Relaxed structures from a DFT study of these cases:
- perovskite BaTiO3 with 1 Ca for Ba and 1 Hf for Ti in 8 formula units; one quasi-random cell, stress-free
- perovskite CaHfO3; stress-free

They can include metastable forms, forms that only their symmetry keeps from distorting, and reference structures, such as a clean host or a free molecule. Many lattices were held, and may come from another functional. Learned potentials proposed many of the starting structures, and made any amorphous part.

A crystal, started in the perovskite structure (Ba7CaHfTi7O24), loosely relaxed in PBEsol with the lattice free:
{"group": "Cm", "cell": {"a": 11.289, "b": 11.276, "c": 8.046, "beta": 90.3}, "sites": [["Ba", "2a", 0.0044, 0, 0.9964], ["Ba", "2a", 0.0049, 0, 0.4961], ["Ba", "2a", 0.4988, 0, 0.4947], ["Ba", "4b", 0.2514, 0.2472, 0.4976], ["Ba", "4b", 0.2519, 0.2476, 0.9955], ["Ca", "2a", 0.0104, 0.5, 0.9537], ["Hf", "2a", 0.2471, 0.5, 0.2466], ["O", "2a", 0.2348, 0.5, 0.9931], ["O", "2a", 0.2474, 0.5, 0.5102], ["O", "2a", 0.2482, 0, 0.0059], ["O", "2a", 0.2486, 0, 0.5116], ["O", "4b", 0.1164, 0.3765, 0.7554], ["O", "4b", 0.1175, 0.3716, 0.2579], ["O", "4b", 0.1205, 0.1269, 0.2516], ["O", "4b", 0.1218, 0.1271, 0.755], ["O", "4b", 0.3697, 0.1234, 0.2541], ["O", "4b", 0.3697, 0.3759, 0.7567], ["O", "4b", 0.3737, 0.1209, 0.7606], ["O", "4b", 0.3755, 0.3701, 0.2499], ["O", "4b", 0.4958, 0.2502, 0.5116], ["O", "4b", 0.4986, 0.2449, 0.0053], ["Ti", "2a", 0.2583, 0, 0.7434], ["Ti", "2a", 0.2587, 0.5, 0.7478], ["Ti", "2a", 0.2612, 0, 0.2358], ["Ti", "4b", 0.004, 0.2478, 0.2345], ["Ti", "4b", 0.0072, 0.2509, 0.7402]]}

A crystal, started in the perovskite structure (Ba7CaHfTi7O24), relaxed in PBEsol with the lattice free:
{"group": "R3m", "cell": {"a": 11.294, "c": 13.909}, "sites": [["Ba", "3a", 0, 0, 0.498], ["Ba", "9b", 0.0011, 0.5005, 0.4955], ["Ba", "9b", 0.1679, 0.3358, 0.3303], ["Ca", "3a", 0, 0, 0.9734], ["Hf", "3a", 0, 0, 0.2484], ["O", "9b", 0.0824, 0.1648, 0.6709], ["O", "9b", 0.0871, 0.1743, 0.1674], ["O", "9b", 0.1624, 0.0812, 0.8404], ["O", "9b", 0.1721, 0.086, 0.3383], ["O", "18c", 0.0011, 0.2464, 0.0023], ["O", "18c", 0.0051, 0.2544, 0.5035], ["Ti", "3a", 0, 0, 0.7414], ["Ti", "9b", 0.0116, 0.5058, 0.7406], ["Ti", "9b", 0.1671, 0.3343, 0.5736]]}

A crystal, started in the perovskite structure (7 Ba, 1 Ca, 1 Hf, 24 O and 7 Ti atoms), relaxed in PBEsol with the lattice free:
40
Lattice="8.0292 -0.0203 0.0133 -0.0203 8.0006 -0.0102 0.0131 -0.01 7.969" pbc="T T T"
O 1.986 1.973 0.025
O 6.058 1.954 0.011
O 6.036 6 0.024
Ti 1.884 1.988 1.914
Ti 5.928 2.07 1.922
Ti 6.007 6.088 1.907
O 2.034 0.051 2.012
O 4.083 1.977 1.989
O 2.002 3.919 1.996
O 6.046 3.93 1.995
Hf 1.973 6.014 1.98
O 4.082 5.978 1.996
O 7.964 5.995 2.026
O 6.062 7.961 2.047
O 0.026 1.926 2.051
Ca 7.738 0.176 3.884
Ba 3.983 0.033 3.967
O 6.086 1.917 3.999
O 2.02 1.959 4.003
Ba 3.995 3.998 3.971
Ba 7.979 4.003 3.968
O 2.053 5.945 4.044
O 6.064 5.998 4.006
O 0.036 1.932 5.912
Ti 1.898 2.044 5.86
Ti 5.957 2.044 5.909
Ti 1.879 6.105 5.929
Ti 5.954 6.079 5.865
O 6.086 7.955 5.916
O 4.091 1.955 5.968
O 2.012 3.908 5.967
O 6.056 3.923 5.964
O 0.034 5.986 5.957
O 4.102 5.984 5.966
O 2.017 7.959 5.965
Ba 4.008 0.023 7.916
Ba 8.002 0.011 7.922
Ba 3.99 3.999 7.899
Ba 7.995 3.987 7.915
O 2.031 5.963 7.887

A crystal, started in the perovskite structure (Ba7CaHfTi7O24), relaxed in r2SCAN+rVV10 with the lattice free:
{"group": "R3m", "cell": {"a": 11.326, "c": 13.947}, "sites": [["Ba", "3a", 0, 0, 0.4983], ["Ba", "9b", 0.0012, 0.5006, 0.4958], ["Ba", "9b", 0.1679, 0.3358, 0.3305], ["Ca", "3a", 0, 0, 0.9762], ["Hf", "3a", 0, 0, 0.2483], ["O", "9b", 0.0822, 0.1644, 0.6711], ["O", "9b", 0.0867, 0.1733, 0.1664], ["O", "9b", 0.1627, 0.0813, 0.8405], ["O", "9b", 0.1723, 0.0862, 0.3376], ["O", "18c", 0.0015, 0.2462, 0.0022], ["O", "18c", 0.0055, 0.2546, 0.5036], ["Ti", "3a", 0, 0, 0.7416], ["Ti", "9b", 0.0119, 0.5059, 0.7406], ["Ti", "9b", 0.1673, 0.3347, 0.5735]]}

A crystal, started in the perovskite structure (Ba7CaHfTi7O24), relaxed in r2SCAN+rVV10 with the lattice free:
{"group": "Cm", "cell": {"a": 11.388, "b": 11.335, "c": 7.997, "beta": 90.24}, "sites": [["Ba", "2a", 0.4951, 0.5, 0.0055], ["Ba", "2a", 0.4974, 0, 0.0071], ["Ba", "2a", 0.4983, 0, 0.5003], ["Ba", "4b", 0.2454, 0.251, 0.5015], ["Ba", "4b", 0.2466, 0.2515, 0.0057], ["Ca", "2a", 0.4729, 0.5, 0.5126], ["Hf", "2a", 0.2472, 0, 0.7494], ["O", "2a", 0.2517, 0, 0.0079], ["O", "2a", 0.2538, 0.5, 0.997], ["O", "2a", 0.2543, 0, 0.4908], ["O", "2a", 0.2583, 0.5, 0.4968], ["O", "4b", 0.0006, 0.2476, 0.9946], ["O", "4b", 0.0016, 0.2466, 0.4956], ["O", "4b", 0.1207, 0.1279, 0.7446], ["O", "4b", 0.1274, 0.1232, 0.2504], ["O", "4b", 0.13, 0.3778, 0.7485], ["O", "4b", 0.1309, 0.3773, 0.2508], ["O", "4b", 0.3794, 0.1295, 0.7479], ["O", "4b", 0.3803, 0.1306, 0.2499], ["O", "4b", 0.3804, 0.3772, 0.7414], ["O", "4b", 0.3809, 0.3773, 0.2556], ["Ti", "2a", 0.2346, 0, 0.2542], ["Ti", "2a", 0.239, 0.5, 0.7583], ["Ti", "2a", 0.2418, 0.5, 0.2589], ["Ti", "4b", 0.4894, 0.2532, 0.2633], ["Ti", "4b", 0.4929, 0.2573, 0.7589]]}

A crystal, started in the perovskite structure (Ba7CaHfTi7O24), relaxed in LDA with the lattice free:
{"group": "R3m", "cell": {"a": 11.188, "c": 13.76}, "sites": [["Ba", "3a", 0, 0, 0.4986], ["Ba", "9b", 0.0012, 0.5006, 0.4959], ["Ba", "9b", 0.168, 0.3359, 0.3309], ["Ca", "3a", 0, 0, 0.974], ["Hf", "3a", 0, 0, 0.2484], ["O", "9b", 0.0828, 0.1655, 0.6702], ["O", "9b", 0.0872, 0.1745, 0.1672], ["O", "9b", 0.1618, 0.0809, 0.8397], ["O", "9b", 0.1721, 0.0861, 0.3383], ["O", "18c", 0.0006, 0.246, 0.0016], ["O", "18c", 0.0043, 0.254, 0.5028], ["Ti", "3a", 0, 0, 0.743], ["Ti", "9b", 0.0105, 0.5052, 0.7417], ["Ti", "9b", 0.167, 0.3339, 0.575]]}
